Simulation summary

Compound; Symmetry; Method; Remark; E_mix (ref. CaSnO3 and MgSnO3, both Imma) [meV/atom]
orthorhombic CaMgSn2O6; Imm2; MACE-MPA-0+D3(BJ) (machine-learned potential); doubtful: the cell and its end members may not have kept one structure; 12.67